Q: What does linear response in LDA give for monoclinic Y₂Ir₂Ge in C2/c?
A: The largest Stoner product is 0.40.